Computed values

Na₆PBi in P6̄m2
functional: PBEsol
calculated E_LUMO − E_HOMO: 0.000 eV

SnGeSi in P3m1, bismuth on the germanium site (Bi_Ge) (next to 3 Ge and 1 Si), site fraction 1/12
functional: r²SCAN
calculated E_LUMO − E_HOMO: 0.000 eV

vysotskite (palladium sulfide) in P4₂/m, gold on the palladium site (Au_Pd) (site 3 of 3), with 6.25% gold
functional: PBEsol
calculated E_LUMO − E_HOMO: 0.000 eV

Ga₉In₂GeAs₁₂ in P3m1, intermediate pair
functional: r²SCAN
calculated E_LUMO − E_HOMO: 0.000 eV

ordered MoSe₁.₅Te₀.₅ in P3m1, indium on the molybdenum site (In_Mo) (next to 3 Se and 3 Te), site fraction 1/8
functional: HSE06
remark: doubtful: the step to a band edge, which was taken from another method's bands, may not hold here
calculated E_LUMO − E_HOMO: 0.000 eV

Sn2GeSi5 in P-42m
functional: PBEsol
calculated E_LUMO − E_HOMO: 0.142 eV

AlSi5Ge6 in Cm, middle pair
functional: PBE
calculated E_LUMO − E_HOMO: 0.000 eV

germanium, substitutional carbon dopant (C_Ge), site fraction 1/32
functional: r²SCAN
calculated E_LUMO − E_HOMO: 0.000 eV

InGaAsBi in R3m, Pb substituting for In, 1 in 7
functional: PBEsol
calculated E_LUMO − E_HOMO: 0.000 eV

In5GaN6 in Pmm2, S substituting for N (site 2 of 4), 1 in 12
functional: PBE
calculated E_LUMO − E_HOMO: 0.000 eV

In₂GaAs₃ (indium gallium arsenide) in Cm, neutral indium vacancy (V_In), supercell size: 30 atoms
functional: HSE06
remark: doubtful: the step to a band edge, which was taken from another method's bands, may not hold here
calculated E_LUMO − E_HOMO: 0.000 eV

MgZn2O3 in P3m1, N substituting for O (next to 3 Mg and 1 Zn), 16.7% N
functional: TPSS
calculated E_LUMO − E_HOMO: 0.000 eV

ordered InAs₀.₅Sb₀.₅ in P4̄m2, neutral antimony vacancy (V_Sb), supercell size: 32 atoms
functional: PBEsol
calculated E_LUMO − E_HOMO: 0.000 eV

ordered Sn₀.₂₅Ge₀.₇₅ in P6₃mc, indium on the germanium site (In_Ge) (next to 3 Ge and 1 Sn), site fraction 1/24
functional: PBEsol
calculated E_LUMO − E_HOMO: 0.000 eV

ordered PbSe₀.₅Te₀.₅ in P1̄, neutral lead-on-tellurium antisite (Pb_Te) (site 2 of 2), supercell size: 24 atoms
functional: optB88-vdW
calculated E_LUMO − E_HOMO: 0.000 eV

WSSe in P3̄m1, nitrogen on the sulfur site (N_S), 1 in every 8, with +1.5% equibiaxial strain parallel to (0001) in the ordered crystal's frame
functional: PBE+D3(BJ)
calculated E_LUMO − E_HOMO: 0.000 eV

graphite (carbon) in P6₃/mmc, substitutional oxygen dopant (O_C) (site 1 of 2), site fraction 1/36
functional: rVV10
calculated E_LUMO − E_HOMO: 0.000 eV

MoSSe in P6̄m2, neutral molybdenum vacancy (V_Mo) (next to 6 Se), supercell size: 24 atoms
functional: r²SCAN
calculated E_LUMO − E_HOMO: 0.000 eV

TiZrS₂Se₂ in P3m1, neutral selenium self-interstitial (Seᵢ), -3% biaxial strain in the (0001) plane, 24-atom supercell
functional: PBE+D3(BJ)
remark: doubtful: the moment doesn't fit the electron count, so bands are partly filled on this k-mesh
calculated E_LUMO − E_HOMO: 0.000 eV

PbSn₄Se₅ (lead tin selenide) in I4/mmm, chlorine on the selenium site (Cl_Se) (next to 4 Pb and 2 Sn), with 10% chlorine
functional: r²SCAN
calculated E_LUMO − E_HOMO: 0.000 eV

ordered Ge₂.₅Sn₀.₅N₄ in Pm, neutral nitrogen vacancy (V_N) (site 4 of 8), supercell size: 28 atoms
functional: PBE
calculated E_LUMO − E_HOMO: 0.000 eV

ordered Cd₀.₅Zn₀.₅O in Cm, gallium on the cadmium site (Ga_Cd) (site 1 of 3), with 16.7% gallium
functional: PBE
calculated E_LUMO − E_HOMO: 0.000 eV

InGa5As6 in Pm
functional: PBEsol
calculated E_LUMO − E_HOMO: 0.116 eV

3C-SiC in F-43m, Al substituting for Si, 1 in 16
functional: PBE0
calculated E_LUMO − E_HOMO: 0.000 eV
largest on-site spin moment: 0.077 μB

BiSbSeTe₂ in Cm, arsenic on the tellurium site (As_Te) (site 1 of 4), site fraction 1/12
functional: PBE+D3(BJ)
calculated E_LUMO − E_HOMO: 0.000 eV

Al₂NP in P3m1, neutral aluminum vacancy (V_Al) (4-fold site), supercell size: 36 atoms
functional: PBE
remark: doubtful: the moment doesn't fit the electron count, so bands are partly filled on this k-mesh
calculated E_LUMO − E_HOMO: 0.000 eV

trigonal tellurium, at a (0001) biaxial strain of +1%
functional: PBE+D3(BJ)
calculated E_LUMO − E_HOMO: 0.000 eV

MnBi2Te4 in R-3m, Cu substituting for Mn, 1 in 4
functional: PBE+D3(BJ)
remark: doubtful: the moment doesn't fit the electron count, so bands are partly filled on this k-mesh
calculated E_LUMO − E_HOMO: 0.000 eV

SnSi5 in P3m1, In substituting for Sn, 1 in 4
functional: PBEsol
calculated E_LUMO − E_HOMO: 0.000 eV

ordered AlP₀.₇₅As₀.₂₅ in Amm2, neutral aluminum-on-arsenic antisite (Al_As), -1% biaxial strain in the (001) plane, 32-atom supercell
functional: revPBE
calculated E_LUMO − E_HOMO: 0.000 eV

Hg2Zn4Se3Te3 in P3m1, Bi substituting for Te (site 2 of 3), 1 in 9
functional: PBE+D3
calculated E_LUMO − E_HOMO: 0.000 eV

CdHg₅S₆ (cadmium mercury sulfide) in Pm, aluminum on the mercury site (Al_Hg) (site 3 of 5), with 10% aluminum
functional: PBE+D3(BJ)
calculated E_LUMO − E_HOMO: 0.000 eV